Simulation summary

crystal; symmetry; case; method; remark; energy of substitution [eV]
GaCrTaC; P-3m1; Si substitutional on C (Si_C) (next to 6 Cr), 1 in 8; HSE; doubtful: the cell isn't fully relaxed; -4.46